DFT results

| compound | theory | remark | SD over sites of the energy of incorporation from ½Cl2 into an existing oxygen vacancy (charge 0 before, +1 after, Fermi level at the conduction band edge) [eV] | SD over sites of the energy of incorporation from ½Cl2 into an existing oxygen vacancy (charge +2 before, +1 after, Fermi level at the conduction band edge) [eV] |
|---|---|---|---|---|
| Cl-for-O substitution in amorphous In-Zn oxide with 1 In to every 5 Zn | HSE | a learned potential made the glass; not checked against measurements; the sites that gave a value needn't be typical | 0.28 | 0.39 |